DFT results

We ran PBEsol on rescaled r²SCAN geometries on a freestanding 0.72 nm (0001) film of hexagonal TaN (space group #187) (5 atomic layers, both faces Ta-terminated, with 6.7 O atoms/nm² adsorbed in an ordered layer on the top face, 300 K, current along [1-100]) (remark: not checked against measurements; a slightly lower magnetic state may exist; for the clean film: functionals differ widely on its moments) and found that its G_bal/G_bal,clean along the same crystal direction is 0.899.

We ran r2SCAN on a freestanding 0.63 nm (100) film of cubic Mo (space group #229) (4 atomic layers, with 10.1 Cl atoms/nm² adsorbed in an ordered layer on the top face, 300 K, current along [001]) (remark: not checked against measurements; the adsorbed atoms are so close that they probably repel and overlap; for the clean film: magnetic here, unlike the bulk, perhaps spuriously; for the clean film: functionals differ widely on its moments) and found that its G_bal/G_bal,clean along the same crystal direction is 0.514.

We ran r2SCAN on a freestanding 0.84 nm (001) film of orthorhombic NiSi (space group #62) (12 atomic layers, both faces Si-terminated and cut 0.59 Å above the next Ni layer, with 5.9 O atoms/nm² adsorbed in an ordered layer on the top face, 300 K, current along [010]) (remark: not checked against measurements; for the clean film: a slightly lower magnetic state may exist) and found that its G_bal/G_bal,clean along the same crystal direction is 0.804.

When a freestanding 0.8 nm (0001) film of hexagonal MoP (space group #187) (5 atomic layers, both faces Mo-terminated, with 5.5 O atoms/nm² adsorbed in an ordered layer on the top face, 300 K, current along [1-100]) is calculated with r2SCAN (remark: not checked against measurements; for the clean film: magnetic here, unlike the bulk, perhaps spuriously; for the clean film: functionals differ widely on its moments), the G_bal/G_bal,clean along the same crystal direction is 0.882.

When a freestanding 0.68 nm (110) film of cubic Ir (space group #225) (5 atomic layers, with 9.5 O atoms/nm² adsorbed in an ordered layer on the top face, 300 K, current along [001]) is calculated with r2SCAN (remark: not checked against measurements; for the clean film: magnetic here, unlike the bulk, perhaps spuriously; for the clean film: functionals differ widely on its moments), the G_bal/G_bal,clean along the same crystal direction is 0.526.

We ran RPBE on rescaled r²SCAN geometries on a free-standing 1.1 nm thick (111) film of Rh (space group Fm-3m) (5 atomic layers, with 8 F atoms/nm² adsorbed in an ordered layer on the top face, 300 K, current along [1-21]) (remark: not checked against measurements; for the clean film: functionals differ widely on its moments) and found that its G_bal/G_bal,clean along the same crystal direction is 0.819.

When a freestanding 0.78 nm (001) film of tetragonal MoSi₂ (space group #139) (6 atomic layers, both faces Si-terminated and cut 1.29 Å above the next Mo layer, with 9.7 F atoms/nm² adsorbed in an ordered layer on the top face, 300 K, current along [010]) is calculated with RPBE on rescaled r²SCAN geometries (remark: not checked against measurements; for the clean film: very sensitive to the Fermi level), the G_bal/G_bal,clean along the same crystal direction is 1.67.

When a freestanding 0.59 nm (001) film of tetragonal NbAs (space group #109) (4 atomic layers, unlike faces with the top one Nb-terminated, with 8.3 N atoms/nm² adsorbed in an ordered layer on the top face, 300 K, current along the more conductive in-plane <100> axis) is calculated with r2SCAN (remark: not checked against measurements; for the clean film: magnetic here, unlike the bulk, perhaps spuriously), the G_bal/G_bal,clean along the same crystal direction is 2.22.

We ran PBEsol on rescaled r²SCAN geometries on a freestanding 2.95 nm (110) film of cubic RuAl (space group #221) (14 atomic layers, with 7.9 H atoms/nm² adsorbed in an ordered layer on the top face, 300 K, current along [001]) (remark: not checked against measurements; a slightly lower magnetic state may exist; for the clean film: functionals differ widely on its moments) and found that its G_bal/G_bal,clean along the same crystal direction is 0.961.